* clean AlN(10-10), reaction NH3(g) → NH2* + H* (dissociative adsorption; NH2 goes to the Al atom and H to the N atom) at two top atoms that surface each other across a trough (bare Al and bare N), 1.23 nm² cell: ωB97M-V//r2SCAN+rVV10 (remark: r2SCAN+rVV10 missed its lab check on barriers) activation barrier from the adsorbed state 0.24 eV, transition-state energy relative to the separated reactants -1.65 eV, backward reaction barrier 0.41 eV
* the gas-phase reaction AlCl2(OMe) → AlCl2 + OMe: CCSD(T)//PBE0-D3(BJ) (remark: not checked against measurements) bond dissociation enthalpy at 298 K 476.7 kJ mol⁻¹
* ferroelectric LiTaO3 (space group R3c), interstitial F: hybrid DFT (HSE06) (remark: a lower state may be missing; a charge may not be stable; the host's gap is unsure; the guest may have taken a host atom's site; this method missed its lab check) (+3/+2) CTL above the VBM 1.41 eV, (+3/+2) CTL below the CBM 4.08 eV, (+2/+1) CTL above the VBM 1.56 eV, (+2/+1) CTL below the CBM 3.93 eV
* amorphous InGaZnO4, O atom (bonded to 1 In, 1 Ga and 1 Zn; 3.69 Å from the defect) at interstitial H (charge +1; as a hydroxyl; nearest metals Zn at 2.3 Å, Zn at 2.4 Å, Zn at 2.5 Å, In at 2.5 Å and In at 2.7 Å): DFT (r2SCAN) (remark: such values missed their lab check; a learned potential made the glass) ¹⁷O quadrupolar coupling constant C_Q 4.51 MHz, asymmetry ηQ of the quadrupole coupling tensor 0.89
* the reaction Ti(CH3)Cl2* → Ti(CH3)Cl* + Cl* on Si-terminated C54-TiSi2(111): RPBE//rev-vdW-DF2 (remark: this method puts whole depositions too far uphill; a pose that displaces a surface atom is lower) energy of reaction with all species adsorbed separately -0.20 eV
* gas-phase dissociative electron attachment e⁻ + GeCl3(OiPr) → GeCl3⁻ + OiPr: ωB97M-V//ωB97X-D3(BJ) (remark: not checked against measurements) thermochemical onset at 0 K -0.19 eV
* isolated Mo adatom on one Cu layer pseudomorphic with Ru(0001): r2SCAN+rVV10 (remark: not checked against measurements; a lower route may have been missed; the adatom is metastable, as it's lower once it enters or rearranges the surface; it may sink or react before it hops; it's partly embedded in the top layer; the added element's arrangement is assumed) surface migration energy by the hopping mechanism, easiest direction 0.714 eV
* all-(111) fcc Cu/rock-salt TaN/fcc Cu junction with 3 atomic planes of Ta-terminated TaN, listed from the bottom up, matched at 13:9:13 surface cells, strained by up to 1.5%, each crystal's close-packed rows turned from the last one's by 14° then 14°, the two leads twinned: DFT (r2SCAN) (remark: this method missed its lab check; an idealized interface) thermodynamic work of adhesion, upper copper on TaN 4.01 J m⁻²
* the reaction BN* → B* + N* on Al/Sc-terminated Al3Sc(111): harmonic transition-state theory on r2SCAN+rVV10//rev-vdW-DF2 (remark: the same calculation in rev-vdW-DF2 missed its lab check on barriers; the surface itself rearranges; an adsorbed atom has sunk below the surface) log10 of the backward rate constant in site⁻¹ s⁻¹ at 300 °C and unit coverages 6.2
* surface reaction SiH₃N(CH₃)₂_ads → SiH₂N(CH₃)₂_ads + H_ads on single-crystal Mo(321): harmonic transition-state theory on rev-vdW-DF2 (remark: this method missed its lab check on barriers; it probably has a faster way to split) log10 of the forward rate constant in s⁻¹ at 200 °C 13.0, log10 of the forward rate constant in s⁻¹ at 300 °C 13.1, log10 of the forward rate constant in s⁻¹ at 400 °C 13.1, log10 of the backward rate constant in site⁻¹ s⁻¹ at 300 °C and unit coverages 5.9, reactive sticking coefficient at 300 °C (log10) 0.0
* Si(111) with a single hydrogen atom chemisorbed on each first-layer silicon atom, etch step (*Si)SiCl3 + H2O(g) → *SiH + SiCl3(OH)(g) (H2O breaking the last Si-Si back bond), 1.15 nm² cell: HSE06-D3(BJ)//r2SCAN+rVV10 (remark: r2SCAN+rVV10 missed its lab check on barriers) energy barrier from the adsorbed reactants to the transition state 1.87 eV, transition-state energy relative to the separated reactants 1.68 eV, transition-state energy relative to the adsorbed products 2.37 eV, overall reaction barrier, taken as the greatest climb from any state to a later one on the energy profile including desorption 1.87 eV
* thermal ALD of Ir on Ir(111) using IrF₆ and Si₂H₆, doses: 10 Pa for 2 s then 100 Pa for 10 s, with 5 s purges: a mean-field microkinetic model on optB88-vdW//rev-vdW-DF2 (worse than guessing on published processes) (remark: this model missed its lab check; some by-products' volatility is assumed; saturation is unsure, as dense layers rebuild the surface; no growth of Ir; that may be false, as this functional puts deposition too far uphill) net Ir growth per cycle at 200 °C 0.0081 atoms/nm², net Ir growth per cycle at 300 °C 0.080 atoms/nm²
* the reaction SiCl2F* → SiCl2* + F* on Ni/Si-terminated NiSi(111): rev-vdW-DF2 (remark: not checked against measurements) energy of reaction with all species adsorbed separately -0.46 eV
* electron-impact fragmentation of CHF₂CF₂CH₂F gas into the cation CHF₂CF₂CHF⁺ and the atomic anion H⁻, parent molecule: 1,1,2,2,3-pentafluoropropane: PBE0-D3(BJ)//ωB97X-D3(BJ) (remark: not checked against measurements) thermochemical onset at 0 K 12.74 eV
* Hf₀.₅Zr₀.₅O₂ in the tetragonal P42/nmc structure with Ni replacing 9.38% of the cations, charge-balanced by vacancies on 4.69% of the O sites, stress-free, one quasi-random Zr15Hf14Ni3O61 cell: r2SCAN+rVV10 (remark: not checked against measurements; the tetragonal cell is distorted, and is tetragonal only on average) short lattice constant of the pseudocubic cell 5.051 Å, intermediate axis length of the pseudocubic unit cell 5.056 Å, length of the longest pseudocubic cell edge 5.120 Å
* added Ag atom in a-Ta₇₅Si₂₅, relaxed from the largest voids, mean over sites: RPBE on r2SCAN geometries (remark: the same calculation in r2SCAN missed its lab check; a learned potential made the glass; some hops end in hardly any well; some hops don't start from their lowest state; single hops understate the barrier to diffusion) energy barrier of the most facile single hop 1.01 eV, saddle-point energy of the lowest-barrier hop relative to bulk Ag 3.29 eV